HSE06 on r2SCAN geometries predicts that an H atom (of a hydroxyl; nearest O at 0.967 and 2.48 Å; its O has Zn at 1.91 Å (which has 5 O), Ga at 2.02 Å (5 O)) at interstitial H (charge -1; as a hydroxyl; nearest metals Zn at 2.3 Å, Ga at 2.4 Å, Zn at 2.9 Å, In at 2.9 Å and Ga at 3.0 Å) in a-In–Ga–Zn–O with cation ratio In:Ga:Zn = 1:2:1 (remark: such values missed their lab check, which had only other elements; a learned potential made the glass; metals trap two of the electrons, and in HSE06 such forms are almost never as stable as charge +1; includes a lasting rearrangement of the glass) has a quadrupole coupling C_Q of ²H of 0.304 MHz and a field-gradient asymmetry η of 0.06.

HSE predicts that polar orthorhombic (Pca21) ZrO2 with Y on 6.25% of the cation sites, Ce on 3.12% of the cation sites and compensating vacancies on 1.56% of the O sites (stress-free, one quasi-random Zr29Y2CeO63 cell, single domain, axis 1 the long one and 3 along the polarization as counted from fluorite) (remark: not checked against measurements) has an elastic constant C44 of 80 GPa, an elastic constant C55 of 69 GPa and an elastic constant C66 of 103 GPa.

HSE predicts that Pca2_1 ZrO$_2$:(La,Ce) with 12.5% La and 6.25% Ce on the cation sublattice and 3.12% charge-compensating V_O on the O sublattice (stress-free, one quasi-random Zr26La4Ce2O62 cell) (remark: not checked against measurements; the polar phase is strongly distorted) has a Hill bulk modulus of 188 GPa and a Hill shear modulus of 83 GPa.

r2SCAN+rVV10 predicts that the reaction Mg* + 2 Cl* + NMe3(g) → Mg vacancy + MgCl2(NMe3)(g) at a top Mg atom (originally bonded to 5 Cl) on MgCl$_2$ (10$\bar{1}$4) (1.56 nm² cell) (remark: not checked against measurements) has an overall reaction energy per atom removed of 1.97 eV.

PBEsol ΔSCF on r2SCAN+rVV10 geometries gives an Al atom (bonded to 3 C, and to O of the surface) of intact adsorbed AlMe3 on amorphous SiO$_2$ surface at a coverage of 4.1 OH per nm² (coverage 0.69 per nm²) (remark: not checked against measurements; one small patch, and a learned potential made the glass; the surface is metastable, as it has a lower form; at best metastable, as a reacted form is lower) a core-level Al 2p3/2 binding-energy shift (relative to Al bonded to 3 C in gaseous AlMe3) of -1.70 eV.

r2SCAN+rVV10 gives O-deficient, Mg-doped monoclinic HfO$_2$ (P21/c), 3.12% of cation sites holding Mg and 1.56% of O sites empty for charge neutrality (clamped to the polar phase's (001) plane at -1% biaxial strain, in its own lowest orientation, one quasi-random Hf31MgO63 cell) an effective coordination number of Mg of 5.8, a mean bond length of Mg of 2.106 Å, an effective coordination number of Hf of 6.6, a mean bond length of Hf of 2.112 Å, an effective coordination number of O of 3.4 and a mean bond length of O of 2.113 Å.

PBEsol (partly with r2SCAN force constants) + T-matrix and Boltzmann transport predicts that an interstitial Mg atom in indium gallium zinc oxide in R3m (ordered model, charge +2, no free-carrier scattering, 1e20 defects/cm³) (remark: the same calculation in r2SCAN missed its lab check on dopants that give free carriers; the defect's scattering is probably a little low; the real, disordered material conducts heat much less well) has a mean phonon-defect scattering rate from the force-constant change alone (0.5 THz) of 0.027 ns⁻¹, a mean phonon-defect scattering rate from the force-constant change alone (1 THz) of 0.36 ns⁻¹, a mean phonon-defect scattering rate from the force-constant change alone (1.5 THz) of 2.1 ns⁻¹, a mean phonon-defect scattering rate from the force-constant change alone (2 THz) of 11 ns⁻¹, a mean phonon-defect scattering rate from the force-constant change alone (3 THz) of 110 ns⁻¹ and a mean phonon-defect scattering rate from the force-constant change alone (4 THz) of 120 ns⁻¹.

rev-vdW-DF2 predicts that one Mn atom in Ta(110) (substitutional site, top surface layer) (remark: this method missed its lab check on pure metals; a lower magnetic state may have been missed) has a substitution energy (Mn taken from a free Mn atom, Ta returned to solid Ta) of -3.86 eV.

optB88-vdW//rev-vdW-DF2 predicts that the reaction Mo(CH2CHCH2)Cp(CO)2* → Mo(CH2CHCH2)(CO)2* + (Cp)* on Mo(110) precovered with 4.6 NH per nm² (1.75 nm² cell) (remark: the same calculation in rev-vdW-DF2 missed its lab check on clean surfaces' barriers; a lower path may have been missed; only an estimate, as no saddle converged; DFT didn't follow the whole path) has an activation barrier from the adsorbed reactant of 2.14 eV and an energy of the transition state relative to the gas-phase reactant of -2.33 eV.

PBE0-D3(BJ)//ωB97X-D3(BJ) predicts that the gas-phase ion-pair formation e⁻ + Ge(OMe)2 → Ge(OMe)⁺ + OCH3⁻ + e⁻ (remark: not checked against measurements) has a thermochemical threshold energy at 0 K of 8.92 eV.

ωB97X-D3(BJ) predicts that gaseous TeO(OH) (name: hydroxooxotellurium) has a zero-point energy of 0.420 eV.

ωB97M-V//ωB97X-D3(BJ) gives the gas-phase dissociative ionization e⁻ + Nb(NtBu)H3 → NbH3 + NtBu⁺ (rearranged) + 2 e⁻ (remark: not checked against measurements; unsure, as CCSD(T) disagrees; the double hybrid and the other functionals disagree; a structure keeps a stray imaginary mode) a thermochemical threshold energy at 0 K of 11.77 eV.

r2SCAN ΔSCF gives a substitutional Sb impurity at the Hf site in HZO in Pc (polar orthorhombic phase, Hf and Zr in alternate (001) planes, charge +1, atom: Zr with 7 O at 2.02 to 2.32 Å, 3.5 Å from the defect) (remark: such values missed their lab check, which had only other elements) a core-level Zr 3d binding-energy shift (relative to the perfect crystal) of 0.23 eV, an initial-state part of the Zr 3d shift (relative to the perfect crystal) of 0.23 eV and a final-state (screening) part of the Zr 3d shift (relative to the perfect crystal) of 0.00 eV.

transition-state theory on optB88-vdW//r2SCAN+rVV10 predicts that the reaction [C4H9S]* + HfCl4 → Cl* + [C4H9S]HfCl3 at a full inhibitor layer of butanethiol (bound by BuSH + OH* → C4H9S* + H2O; 3.0 per nm²), less one molecule per cell, on monoclinic ZrO$_2$($\bar{1}$11), hydroxylated (4.5 bridging OH per nm²) (1.33 nm² cell, gas at 10 Pa) (remark: not checked against measurements; from a constrained structure, not a true saddle; the products lie above the transition state; the top may be a constrained point on the way into the layer; with estimated vibrations) has a log10 of the rate constant of the reaction from the adsorbed state in s⁻¹ (250 °C) of -2.0.

HSE predicts that carbon atom replacing chlorine in a free-standing BiOCl monolayer (remark: the same atoms are lower as another defect; not checked against measurements) has a formation energy when neutral (from graphite and Cl2 gas) of 7.55 eV.

rev-vdW-DF2 gives atomic N adsorbate/CoAl(110) (mixed Al/Co termination) (remark: this method missed its lab check) a formation energy (against NH3(g) and H2(g)) of 0.05 eV.

DD-PBE0 on HSE06 geometries gives an interstitial Sc atom in silicon (charge 0, spin 3/2, about Td symmetry, nucleus: Si with 4 Si at 2.32 to 2.35 Å, 4.82 Å from the atom with the most spin, mean of 4 alike) (remark: the ground state is unsure; sensitive to the k-mesh) a net spin on the atom (in its Voronoi cell) of 0.013 electrons.

r2SCAN+rVV10 gives ZrO$_2$ (polar orthorhombic Pca2₁) doped with La on 6.25% of the cation sublattice and charge-balanced by vacancies on 1.56% of O sites ((001) film at +3% biaxial strain, one quasi-random Zr30La2O63 cell) an effective coordination number of La of 6.6, a mean bond length of La of 2.420 Å, an effective coordination number of Zr of 6.2, a mean bond length of Zr of 2.149 Å, an effective coordination number of O of 3.1 and a mean bond length of O of 2.157 Å.

HSE06 on r2SCAN+rVV10 geometries gives a free-standing (010) slab of polar orthorhombic (Pca21) HfO$_2$ with 6 cation layers (polar axis c, with 1 × (3 O replaced by 2 N) on each face per 26 Å² cell) (remark: not checked against measurements) a surface energy (mean of both faces, relative to the crystal and free NH3 and H2O at 0 K) of 4.7 J/m², an energy relative to the bulk monoclinic (P21/c) phase and free NH3 and H2O at 0 K of 1356.6 meV per cation, an energy of the crystal that it was cut from relative to the bulk monoclinic (P21/c) phase of 72.4 meV per cation, an energy change from the bare film (per 3 O replaced by 2 N, taking up NH3 and giving off H2O, negative if favorable) of 4.537 eV, a magnitude of the difference between its faces' vacuum levels of 0.00 eV and a change in ionisation energy from the bare film (from the bulk band edge, mean of both faces) of -0.31 eV.

ωB97M-V/SMD//B3LYP-D4 with 12 explicit outer waters plus a DLPNO-CCSD(T) correction found without them gives the ionization equilibrium [VOF$_2$(H$_2$O)$_3$]⁺ ⇌ H⁺ + [VOF$_2$(OH)(H$_2$O)$_2$] in aqueous media (remark: the same calculation in ωB97M-V/SMD missed its lab check; the method's mean absolute error on like measurements is 1.9 log units; a species may have a lower form) a pKa at 25 °C of 0.4.

HSE predicts that a substitutional Mn impurity at the Ga site in α-gallium oxide in R$\bar{3}$c (remark: this method missed its lab check on levels) has a zero phonon line (hole capture at charge 0) of 2.45 eV, a relaxation energy (hole capture at charge 0) of 1.25 eV, a mean phonon energy (hole capture at charge 0) of 64 meV, a lower bound on the Huang Rhys factor (hole capture at charge 0) of 19.4, a classical barrier to nonradiative capture (hole capture at charge 0) of 0.29 eV and an emission peak if radiative (hole capture at charge 0) of 1.20 eV.

HSE gives a substitutional Pb impurity at the Ga site in gallium nitride (in its lowest form at each charge) (remark: not checked against measurements) a transition level above valence band (+1/0) of 2.67 eV, a pressure coefficient of the transition level's height above the valence band (+1/0) of 20 meV/GPa and a pressure coefficient of the transition level's depth below the conduction band (+1/0) of 18 meV/GPa.

r2SCAN+rVV10 with HSE06 band edges + a hydrogenic model with r2SCAN's band mass predicts that interstitial Mg in wurtzite CdS in P63mc (in the growth that favours it most, with chemical potentials relative to the elements of -1.83 eV for Mg) (remark: a lower state may be missing; not checked against measurements) has a formation energy with Fermi level at valence band top (charge +1) of 0.64 eV and a formation energy with Fermi level at valence band top (charge 0) of 2.83 eV.

B2GP-PLYP-D3(BJ)//ωB97X-D3(BJ) predicts that the reaction SbI$_2$(g) + e⁻ → SbI⁺(g) + I⁻(g) + e⁻ (remark: not checked against measurements) has a thermochemical threshold energy at 0 K of 7.08 eV.